When the reaction CH3CH(CH3)OH* → CH3CH(CH3)O* + H* on Mo(110) precovered with 2.7 CH2CHCH2 per nm² (1.12 nm² cell) is calculated with RPBE//rev-vdW-DF2 (remark: the barrier may be too high, as the path starts above the reactants' lowest state; any barrier to entering the layer is left out), the transition-state energy referenced to the vapour-phase reactant is 0.93 eV.